1. orthorhombic AsPd2 (space group No. 36): r2SCAN plasma energy ħω_p along a 3.0 eV, plasma frequency along the b axis 3.0 eV, ħω_p,c 2.9 eV
2. rhombohedral Ca3Pd2 (space group No. 148): r2SCAN F_vib(50 K) 22 meV atom⁻¹, F_vib(100 K) 16 meV atom⁻¹, F_vib(200 K) -9 meV atom⁻¹, F_vib(298 K) -46 meV atom⁻¹, F_vib(600 K) -204 meV atom⁻¹, F_vib(1000 K) -472 meV atom⁻¹
3. LaAgGeTe3 (space group P21/m), at 300 K: r2SCAN+rVV10 lattice contribution to the thermal conductivity parallel to a 0.71 W/(m·K), κ_lat (b axis) 1.3 W/(m·K), κL along c 0.82 W/(m·K)
4. monoclinic Fe2SSe3 (space group No. 6), at a temperature of 600 K: r2SCAN phonon thermal conductivity in the a direction inside one 100 nm grain 7.0 W/(m·K), lattice thermal conductivity κL of an individual 100 nm crystallite along the b axis 10 W/(m·K), phonon thermal conductivity in the c direction inside one 100 nm grain 7.0 W/(m·K)
5. orthorhombic HgS2Zn (space group No. 31): r2SCAN highest LO frequency of the IR-active modes 326 cm-1
6. Y2C electride (space group R-3m), at 300 K: r2SCAN+rVV10 lattice contribution to the thermal conductivity parallel to a 22 W/(m·K), κ_lat (b axis) 22 W/(m·K), κL along c 9.9 W/(m·K)
7. orthorhombic HfP2 (space group No. 62), conduction electrons: HSE06+SOC peak relaxation-time-normalized power factor at room temperature 0.33 ×10¹⁰ W/(m K² s), peak relaxation-time-normalized power factor at 600 K 2.6 ×10¹⁰ W/(m K² s), peak relaxation-time-normalized power factor at 900 K 7.4 ×10¹⁰ W/(m K² s)
8. cubic BiCoTi (space group No. 216): r2SCAN+SOC (remark: The undoped crystal's own electrons and holes change the coefficient by 10 μV/K or more up to 10¹⁹ per cm³ at 900 K, and the second set's often at heavier doping and lower temperature too. Those values hang on the gap, and on giving electrons and holes the same relaxation time. HSE06 gives these bands a gap of 1.10 eV) thermoelectric power of the undoped crystal at 600 K with density-of-states scattering 323 μV/K, thermoelectric power of the undoped crystal at 900 K with density-of-states scattering 92 μV/K
9. monoclinic AuBr4Rb (space group No. 14), at a temperature of 300 K: r2SCAN+rVV10 phonon thermal conductivity in the a direction inside one 100 nm grain 0.24 W/(m·K), lattice thermal conductivity κL of an individual 100 nm crystallite along the b axis 0.29 W/(m·K), phonon thermal conductivity in the c direction inside one 100 nm grain 0.28 W/(m·K)
10. monoclinic Cu(C4H4N2)(SCN) (space group No. 4), free holes: HSE06+SOC maximum S²σ/τ at room temperature for abs(S) ≥ 100 μV/K 6.9 ×10¹⁰ W/(m K² s)
11. monoclinic CrPS3Se (space group No. 12): r2SCAN+rVV10 and PBEsol+U band center of the strongest IR absorption 480 cm-1, integrated intensity of the strongest infrared absorption band 456 km/mol, total intensity of the IR-active modes 1766 km/mol, highest LO frequency of the IR-active modes 615 cm-1
12. cubic CrCu3S4 (space group No. 215), at a temperature of 600 K: r2SCAN 50% quantile of the κL-weighted phonon frequency distribution 33 cm-1, 90% quantile of the κL-weighted phonon frequency distribution 65 cm-1